{"compound": "N on O's site near the interface of amorphous Al2O3 on amorphous InGaZn4O7", "system": "2.3 Å into the amorphous Al2O3 from interface 1, at a site bonded to 4 Al", "method": "HSE06 hybrid DFT", "remark": "one site in one model; a metastable level; this method missed its lab check; includes rebonding", "vertical CTL (0 → +1) referenced to the VBM of a-InGaZn₄O₇ [eV]": -0.08, "structural relaxation energy after vertical charging, q = 0 to q = +1 [eV]": 1.81, "mass-weighted displacement ΔQ between charge states +1 and 0 [amu^½ Å]": 11.2}